Calculated properties

rev-vdW-DF2 predicts that the bond scission of adsorbed CCF2 that gives CCF* and F* on iridium (100) has a TS C···F distance (bond cleavage) of 1.83 Å, a ν_imag of the transition state (magnitude, slab frozen) of 316 cm⁻¹, a net adsorbate charge at the transition state from Bader analysis of -0.76 e and a zero-point energy contribution to the forward activation barrier of -0.04 eV.